Simulation summary

At the transition-state theory on rev-vdW-DF2//r2SCAN+rVV10 level, the reaction HfCp(NMe2)3 → Hf(C5H5)(NMe2)2* + NMe2* (HfCp(NMe2)3 = (cyclopentadienyl)tris(dimethylamido)hafnium) at a full inhibitor layer of acetic acid (bound by AcOH → C2H3O2* + ½ H2; 7.4 per nm²) on W(110) (clean surface) (10 Pa gas pressure, 1.48 nm² cell) (remark: not checked against measurements; from a constrained structure, not a true saddle; the final products' energy is unknown; the inhibitors move aside, over an unknown barrier; with estimated vibrations) shows a log10(r_net / s⁻¹) per site at 150 °C, competing reactions neglected of -95.8, a log10(r_net / s⁻¹) per site at 250 °C, competing reactions neglected of -78.9 and a log10(r_net / s⁻¹) per site at 350 °C, competing reactions neglected of -67.3.
At the HSE06 ΔSCF on r2SCAN geometries level, a nitrogen-on-silicon antisite defect in β-Si3N4 (charge -1, atom: N with 2 Si at 1.62 to 1.63 Å, 1.8 Å from the defect) (remark: such values missed their lab check) shows a N 1s core-level shift relative to the same site in the perfect crystal of -3.07 eV and a N 1s core-level shift with respect to the site-averaged pristine bulk value of -3.37 eV.
At the r2SCAN meta-GGA level, Si on Zn's site in wurtzite ZnO (P63mc) (charge +2) shows an on-site IFC of Si (softest axis) of 38.1 eV/Å², an on-site force constant of Si along the intermediate principal axis of 39.4 eV/Å² and a maximum principal value of the onsite force-constant tensor Φii of the silicon atom of 39.4 eV/Å².
According to RPBE on r2SCAN+rVV10 geometries, one Li atom on free-standing monolayer 1H-WSe2 with a vacancy of one W and three of its Se neighbours (cut from the upper face) (remark: not checked against measurements; leaving the opening costs more) has a ΔE‡ for downward passage through the sheet, relative to the landing site on the upper face of 0.17 eV and a bottom-to-top penetration barrier (Eb) from the as-landed adsorbed state of 0.06 eV.
At the r2SCAN-D4//PBE0-D3(BJ) level, the gas-phase reaction GaMe2(CF3) → GaMe(CF3) + Me (remark: not checked against measurements) shows a bond strength as the dissociation enthalpy at T = 298 K of 296.7 kJ/mol.
According to r2SCAN meta-GGA, an O atom (bonded to 3 Ga; 3.30 Å from the defect) at an O vacancy (charge 0; the missing O was bonded to 3 Ga; nearest metals Ga at 1.4 Å, Ga at 1.6 Å, Ga at 2.3 Å, Zn at 3.2 Å and Ga at 3.3 Å) in amorphous Ga-Zn-O with Ga:Zn = 2:1 (remark: such values missed their lab check; a learned potential made the glass) has a ¹⁷O C_Q of 4.41 MHz and a quadrupole asymmetry parameter η of 0.55.
According to optB88-vdW//rev-vdW-DF2, the reaction Ti(NH3)I4* → TiI4* + NH3* on N/Ti-terminated TiN(100) (remark: the same calculation in rev-vdW-DF2 missed its lab check; no saddle, and the path may rise further; the top lies below the separated reactants or products) has a maximum energy along the proposed reaction path, relative to the adsorbed reactant of 0.63 eV.
At the optB88-vdW//rev-vdW-DF2 level, the (211) surface of MoSi2 (I4/mmm) (outer planes as cut: Si/Mo/Si/Si at depths of 0.0/0.5/0.9/1.4 Å, axes: 3.2 × 3.2 × 7.9 Å) (remark: not checked against measurements) shows an E_surf of 2.31 J/m^2.